First-principles data

| formula | symmetry | case | method | V/N [Å^3/atom] |
|---|---|---|---|---|
| Na4Be4AsP3 | I4mm | at 9 GPa | r²SCAN | 14.2 |
| TaRuAs | F-43m | - | r²SCAN | 17.4 |